HSE run on Cu3AsS4 (space group P-43m) finished: N(E) within ~0.4 eV of EF = 0.145 states/eV per atom
MACE-MPA-0 (machine-learned potential) run on CaMg3B16 (space group Pm) finished: VRH shear modulus G = 91.22 GPa, Hill Young's modulus EH = 232.1 GPa, highest Γ-point phonon frequency of the simulation cell = 1024 cm-1, formation energy referenced to the Pnma phases of MgB4 and CaB4 = 8.356 meV/atom, νH = 0.272, longitudinal sound speed in the polycrystalline material = 10.58 km s⁻¹
HSE run on InGaAl3As5 (space group Cm), neutral V_As defect (site 2 of 5), 30-atom cell (remark: doubtful: a missing or small moment may come from starting with too little spin, or none) finished: theoretical max. energy gap near EF = 1.033 eV, total spin moment per cell = 0.000 Bohr magnetons, largest local spin magnetic moment μ_spin = 0.000 Bohr magnetons
LDA run on InSnSb (space group P63mc), (11-20) surface, 6.4 Å film finished: vacuum work function = 4.20 eV